Task: estimate the r²SCAN+rVV10 result for the reaction Mg-O + NH3 → Mg-NH2 + H-O of one molecule with one Mg-O bond in a-CaMgSi2O6 (at one 1.99 Å bond picked as typical, with the attacked Mg bonded to 5 O, and the leaving O to 1 Si, 1 Mg and 1 Ca at angles of 101° and 114° to the bond, at the transition state) (remark: a learned potential made the glass; other bonds change too; the product is barely a minimum).
Answer: Bader charge on Mg at the site of attack 1.68 e, net Bader charge on the departing O -1.51 e, q_Bader(N of the molecule) -1.54 e and Bader effective charge of the H atom that undergoes transfer 0.58 e